r²SCAN and HSE06 predicts that O7 Ru1 Y3 (C222₁) (remark: signs depend on the cell's orientation) has a piezoelectric coefficient d14 of -2.0 pC/N, a piezoelectric coefficient d25 of 0.5 pC/N and a piezoelectric coefficient d36 of -0.7 pC/N.
r2SCAN gives As4 Cd1 Ga4 Se1 (R3m) (remark: signs depend on the cell's orientation) a piezoelectric coefficient d15 of 1.1 pC/N, a piezoelectric coefficient d22 of 1.3 pC/N, a piezoelectric coefficient d31 of 0.5 pC/N and a piezoelectric coefficient d33 of -1.3 pC/N.
r2SCAN gives Rb2Ca2Si3O9 (Pc) (remark: signs depend on the cell's orientation) a piezoelectric coefficient d31 of 1.9 pC/N, a piezoelectric coefficient d32 of -2.8 pC/N, a piezoelectric coefficient d33 of 0.6 pC/N and a piezoelectric coefficient d35 of -3.6 pC/N.
r2SCAN gives Ca1 Mg1 O7 Si2 Sr1 (P2₁) (remark: signs depend on the cell's orientation) a piezoelectric coefficient d14 of -2.6 pC/N, a piezoelectric coefficient d16 of -5.0 pC/N, a piezoelectric coefficient d21 of -3.4 pC/N, a piezoelectric coefficient d22 of -2.5 pC/N, a piezoelectric coefficient d23 of 2.1 pC/N and a piezoelectric coefficient d25 of 0.9 pC/N.
r²SCAN+rVV10 and r²SCAN gives hexagonal ZnIn₂S₄ (P6₃mc) (remark: signs depend on the cell's orientation) a piezoelectric coefficient d15 of -6.7 pC/N, a piezoelectric coefficient d31 of 1.1 pC/N and a piezoelectric coefficient d33 of -18.0 pC/N.
r2SCAN gives Ba2 In2 O5 (Pmm2) (remark: signs depend on the cell's orientation) a piezoelectric coefficient d15 of 6.0 pC/N, a piezoelectric coefficient d24 of -12.1 pC/N, a piezoelectric coefficient d31 of 2.5 pC/N, a piezoelectric coefficient d32 of -7.2 pC/N and a piezoelectric coefficient d33 of 4.8 pC/N.
r²SCAN+rVV10 and r²SCAN gives Ag2 Cd1 S2 Se2 Sn1 (Fmm2) (remark: signs depend on the cell's orientation) a piezoelectric coefficient d15 of -15.9 pC/N, a piezoelectric coefficient d24 of 19.0 pC/N, a piezoelectric coefficient d31 of -5.9 pC/N, a piezoelectric coefficient d32 of 7.0 pC/N and a piezoelectric coefficient d33 of -1.3 pC/N.
r2SCAN gives Bi2CuScS5 (Cmc21) (remark: signs depend on the cell's orientation) a piezoelectric coefficient d15 of -60.5 pC/N, a piezoelectric coefficient d24 of -3.8 pC/N, a piezoelectric coefficient d31 of 0.3 pC/N, a piezoelectric coefficient d32 of 16.2 pC/N and a piezoelectric coefficient d33 of -25.4 pC/N.
r2SCAN predicts that Be1 Cd3 S4 (I-42m) (remark: signs depend on the cell's orientation) has a piezoelectric coefficient d14 of -7.9 pC/N and a piezoelectric coefficient d36 of -6.0 pC/N.
r2SCAN gives Ca1 Ge1 O12 S3 (R3c) (remark: signs depend on the cell's orientation) a piezoelectric coefficient d15 of -0.6 pC/N, a piezoelectric coefficient d22 of 0.9 pC/N, a piezoelectric coefficient d31 of -0.5 pC/N and a piezoelectric coefficient d33 of 3.5 pC/N.
r2SCAN predicts that ordered Ba₀.₅Sr₀.₅TiN₂ (P4mm) (remark: signs depend on the cell's orientation) has a piezoelectric coefficient d15 of -9.1 pC/N, a piezoelectric coefficient d31 of -2.8 pC/N and a piezoelectric coefficient d33 of 10.0 pC/N.
r2SCAN gives Ge1 Hf3 O8 (P-43m) (remark: signs depend on the cell's orientation) a piezoelectric coefficient d14 of -9.5 pC/N.
r²SCAN+rVV10 and r²SCAN predicts that In2 S1 Te3 Zn1 (P1) (remark: signs depend on the cell's orientation) has a piezoelectric coefficient d31 of 2.9 pC/N, a piezoelectric coefficient d32 of -0.7 pC/N, a piezoelectric coefficient d33 of -2.1 pC/N, a piezoelectric coefficient d34 of 1.0 pC/N, a piezoelectric coefficient d35 of 0.7 pC/N and a piezoelectric coefficient d36 of 6.4 pC/N.
r2SCAN gives Li3 Nb1 O4 (Pmn2₁) (remark: signs depend on the cell's orientation) a piezoelectric coefficient d15 of -3.4 pC/N, a piezoelectric coefficient d24 of -4.4 pC/N, a piezoelectric coefficient d31 of -14.6 pC/N, a piezoelectric coefficient d32 of -14.4 pC/N and a piezoelectric coefficient d33 of 43.0 pC/N.
r²SCAN+rVV10 and r²SCAN gives Ag2MgSnSe4 (I-4) (remark: signs depend on the cell's orientation) a piezoelectric coefficient d14 of 20.9 pC/N, a piezoelectric coefficient d15 of -2.2 pC/N, a piezoelectric coefficient d31 of -0.3 pC/N and a piezoelectric coefficient d36 of 10.2 pC/N.
r2SCAN gives ordered Ga₀.₅Al₀.₅N (I-42d) (remark: signs depend on the cell's orientation) a piezoelectric coefficient d14 of 2.5 pC/N and a piezoelectric coefficient d36 of 2.4 pC/N.
r²SCAN+rVV10 and r²SCAN gives Ag1 Er1 Te2 (P-42₁m) (remark: signs depend on the cell's orientation) a piezoelectric coefficient d14 of -3.5 pC/N and a piezoelectric coefficient d36 of -13.8 pC/N.
r2SCAN gives Hf1 O4 Sn1 (I4₁md) (remark: signs depend on the cell's orientation) a piezoelectric coefficient d15 of 0.7 pC/N, a piezoelectric coefficient d31 of -0.2 pC/N and a piezoelectric coefficient d33 of 0.5 pC/N.
r2SCAN predicts that monoclinic Cu2SiS3 (Cc) (remark: signs depend on the cell's orientation) has a piezoelectric coefficient d11 of 1.2 pC/N, a piezoelectric coefficient d12 of -0.6 pC/N, a piezoelectric coefficient d13 of -0.4 pC/N, a piezoelectric coefficient d15 of 0.8 pC/N, a piezoelectric coefficient d24 of 1.1 pC/N and a piezoelectric coefficient d26 of -1.5 pC/N.
r2SCAN predicts that LiGa(SeO3)2 (I-42d) (remark: signs depend on the cell's orientation) has a piezoelectric coefficient d14 of -9.5 pC/N and a piezoelectric coefficient d36 of 3.4 pC/N.
r2SCAN gives As4 Ga4 Hg1 S1 (R3m) (remark: signs depend on the cell's orientation) a piezoelectric coefficient d15 of 2.1 pC/N, a piezoelectric coefficient d22 of 1.0 pC/N, a piezoelectric coefficient d31 of 0.8 pC/N and a piezoelectric coefficient d33 of 0.0 pC/N.
PBEsol+U gives FePdTeO6 (P42nm) (remark: signs depend on the cell's orientation) a piezoelectric coefficient d15 of 3.1 pC/N, a piezoelectric coefficient d31 of 3.3 pC/N and a piezoelectric coefficient d33 of -4.5 pC/N.
r2SCAN gives Ga1 Mg2 O6 Sb1 (R3) (remark: signs depend on the cell's orientation) a piezoelectric coefficient d11 of -0.8 pC/N, a piezoelectric coefficient d14 of 0.7 pC/N, a piezoelectric coefficient d15 of 5.1 pC/N, a piezoelectric coefficient d22 of 1.5 pC/N, a piezoelectric coefficient d31 of -0.4 pC/N and a piezoelectric coefficient d33 of 1.8 pC/N.
r²SCAN+rVV10 and r²SCAN gives Ga2 Se2 Te2 Zn1 (C2) (remark: signs depend on the cell's orientation) a piezoelectric coefficient d34 of -0.1 pC/N and a piezoelectric coefficient d36 of 1.0 pC/N.